DFT results

Within HSE06, the vacancy-Ca pair (VN–CaAl) in wurtzite aluminium nitride (charge +1, spin 1/2, about Cs symmetry, nucleus: Al with 4 N at 1.85 to 1.91 Å, 2.94 Å from the atom with the most spin, mean of 2 alike) (remark: the isotropic part lacks core polarization) is found to have an isotropic ²⁷Al HFCC of 9.47 MHz and a ²⁷Al dipolar hyperfine coupling b (A∥ = a_iso + 2b) of 0.79 MHz.

Within HSE06, the Si-Hf pair (SiAl–HfAl) in sapphire (aluminum(III) oxide) (charge -1, spin 1/2, about C3 symmetry, nucleus: Al with 6 O at 1.85 to 1.98 Å, 4.69 Å from the atom with the most spin, mean of 3 alike) (remark: this charge is never the stable one; the isotropic part lacks core polarization) is found to have an isotropic ²⁷Al HFCC of 7.87 MHz and a ²⁷Al dipolar hyperfine coupling b (A∥ = a_iso + 2b) of 0.47 MHz.